When In3NSb2 [I-4m2, tetragonal] is calculated with PBEsol, the average DOS within approximately ±0.4 eV of the Fermi level is 0.301 states/eV per atom.
When the (100) surface of CaGa2Al2 [P4/nmm] (6.4 Å film) is calculated with HSE06, the average DOS within approximately ±0.2 eV of the Fermi level is 0.321 states/eV per atom.
When GeBiTe3 [P-31m, trigonal] is calculated with PET-MAD-S 1.6+D3(BJ) (machine-learned potential), the C44 is 11.18 GPa and the VRH Poisson's ratio is 0.269.
We ran BEEF-vdW on Pt2NiIn4 (10-11) [R-3m, rhombohedral] (7.2 Å thick film) (remark: doubtful: it includes the strain energy of another functional's geometry) and found that its surface energy per unit area is 0.68 J/m^2.
We ran HSE06 on SnO (010) [P2_12_12_1, orthorhombic] (5.4 Å thick film) and found that its nearest-neighbor distance averaged over all atoms is 2.036 Å, its film thickness (nucleus to nucleus) is 4.084 Å and its shortest interatomic contact is 1.947 Å.
We ran r2SCAN+SOC on a neutral Al vacancy in Zr6InAl [Pm-3] (32-atom cell, from the pure elements) and found that its E_form is 3.80 eV.
We ran r²SCAN on the (110) surface of MnPd4Al5 [P4/mmm] (8.5 Å film) (remark: doubtful) and found that its spin polarization around the Fermi energy is -9.74 %.
We ran r2SCAN+rVV10 on a Pd-on-Pt substitution (10-fold site) in CaPt4Ga6 [P-6m2, hexagonal] (1/12 substitution) (remark: doubtful: it includes the strain energy of another functional's geometry) and found that its energy of substitution is 0.41 eV.
When an Au-on-Zn substitution in Ca2Ag5Zn2 [P4/mmm, tetragonal] (1/8 substitution) is calculated with WC, the average DOS within approximately ±0.4 eV of the Fermi level is 0.381 states/eV per atom.
When As substituting for O (6-fold site) in SrCu2O3 [Pmmn] (1 in 24) is calculated with HSE03, the average DOS within approximately ±0.4 eV of the Fermi level is 0.241 states/eV per atom.
We ran PBEsol on KNOF2 (100) [Pnma, orthorhombic] (13.8 Å thick film) and found that its E_vac − E_VBM is 6.76 eV.
We ran PBEsol on a Mg-on-Ti substitution (site 2 of 2) in Ti4TaV3C4 [R3m, rhombohedral] (1/8 substitution) and found that its energy of substitution is 1.93 eV.
When neutral antisite Pt on the Ge sublattice in CaPt4Ge2 [P4_2/mnm, tetragonal] (28-atom simulation cell) is calculated with HISS, the average DOS within approximately ±0.4 eV of the Fermi level is 0.308 states/eV per atom.
When a sheet of YHSe2 [P21/m] (2 layers) is calculated with N12-SX, the conduction band minimum below the vacuum level is 3.72 eV.
When Al substituting for Ni in CoNi2Sn4 [R-3m] (12.5% Al) is calculated with rev-vdW-DF2, the average DOS within approximately ±0.4 eV of the Fermi level is 0.541 states/eV per atom.
We ran LDA on a film, in (100) orientation, of Hf2Co2In (around 7 Å in thickness, indices relative to the ordered structure's axes) and found that its average DOS within approximately ±0.2 eV of the Fermi level is 0.802 states/eV per atom.
When Ag2Cu3Al [P2/m, monoclinic] is calculated with r2SCAN+SOC (remark: doubtful: it includes the strain energy of another functional's geometry), the formation energy per atom is -0.02 eV/atom.
When VMoF6 [R-3, rhombohedral] is calculated with HISS, the computed band-gap energy is 3.75 eV.
When La5As4S (110) [I4/mmm, tetragonal] (9.1 Å thick film) is calculated with r2SCAN+D4, the average DOS within approximately ±0.2 eV of the Fermi level is 0.281 states/eV per atom.
When CdF2 (110) [P4_2/mnm, tetragonal] (14.5 Å thick film) is calculated with BEEF-vdW, the conduction band minimum below the vacuum level is 5.69 eV. Experimentally, CdF2 (fluorite, Fm-3m) has an electron affinity of 4 eV (single crystal, photoemission yield).
When Pd2AgSn (110) [Fm-3m, cubic] (6.8 Å thick film) is calculated with rev-vdW-DF2, the computed band-gap energy is 0.00 eV.
We ran BEEF-vdW on a neutral Se vacancy (next to 2 Mn and 1 Sn) in MnSnSe4 [C2/m] (36-atom cell, from the pure elements) (remark: doubtful: it includes the strain energy of another functional's geometry) and found that its E_form is 0.69 eV.
When AgAuAs2O4 [Pm, monoclinic] is calculated with HSE06+D3(BJ), the computed band-gap energy is 1.05 eV.
We ran r2SCAN+D4 on Rb2CdZn2O4 (110) [C2/m, monoclinic] (6.5 Å thick film) (remark: doubtful: the reference from which the result counts may be unsound) and found that its surface energy per unit area is 0.65 J/m^2.